{"formula": "BaMgTl₃", "sg": "I-4m2", "xc": "DFT (PBEsol)", "net moment [μB/atom]": 0.00}
{"formula": "CsCd₁₃", "sg": "Fm-3c", "xc": "r2SCAN meta-GGA", "energy of formation [eV/atom]": -0.09}
{"formula": "YbRh2Si2", "sg": "I4/mmm", "xc": "DFT (PBE)", "net moment [μB/atom]": 0.00}
{"formula": "Ac2Hg3Ga4Sn", "sg": "P-4m2", "xc": "r2SCAN meta-GGA", "density [g/cm³]": 9.95, "energy above competing phases [meV/atom]": 27, "cohesive energy [eV/atom]": 2.78, "states at Fermi level [per eV per atom]": 0.22}
{"formula": "AcTh₂", "sg": "P-3m1", "xc": "r2SCAN meta-GGA", "density [g/cm³]": 10.71, "energy above competing phases [meV/atom]": 119, "cohesive energy [eV/atom]": 5.02, "states at Fermi level [per eV per atom]": 1.51}
{"formula": "YPt₄Ge₁₂", "sg": "Im-3", "xc": "PBEsol, at 300 K with vibrations", "volume at 300 K with vibrations by PBEsol [Å³ per atom]": 18.92}
{"formula": "K3PtH6", "sg": "I4/mmm", "xc": "r2SCAN meta-GGA", "density [g/cm³]": 3.38, "energy above competing phases [meV/atom]": 25, "cohesive energy [eV/atom]": 2.65}
{"formula": "YRhH₃", "sg": "Cmcm", "xc": "r2SCAN meta-GGA", "computed band gap [eV]": 0.00}
{"formula": "ScBiSb2", "sg": "R-3m", "xc": "r2SCAN+rVV10", "density [g/cm³]": 7.23, "energy above competing phases [meV/atom]": 145, "cohesive energy [eV/atom]": 3.52, "states at Fermi level [per eV per atom]": 0.02}
{"formula": "gold oxychloride", "sg": "P2₁/c", "xc": "r2SCAN+rVV10", "density [g/cm³]": 7.22, "energy above competing phases [meV/atom]": 52, "cohesive energy [eV/atom]": 2.93}
{"formula": "monoclinic V6C5", "sg": "C2/m", "xc": "r2SCAN meta-GGA", "density [g/cm³]": 5.70, "energy above competing phases [meV/atom]": -21, "cohesive energy [eV/atom]": 6.67, "states at Fermi level [per eV per atom]": 0.56}
{"formula": "Po₂O₃(CO₃)", "sg": "Cmc2₁", "xc": "r2SCAN+rVV10", "lowest optical vibration at Γ [cm⁻¹]": -60, "highest vibration at Γ, with the longitudinal shift [cm⁻¹]": 1551}
{"formula": "Ba2CaCl6", "sg": "P-62m", "xc": "r2SCAN+rVV10", "net moment [μB/atom]": 0.00}
{"formula": "TaNbNF₇", "sg": "P2₁", "xc": "r2SCAN+D4", "energy of formation [eV/atom]": -3.03}
{"formula": "MgIrAl₂", "sg": "P4₂/mnm", "xc": "DFT (PBE)", "net moment [μB/atom]": 0.00}
{"formula": "Ba₂NbSbO₆", "sg": "R3", "xc": "r2SCAN+rVV10", "volume [Å³/atom]": 15.9}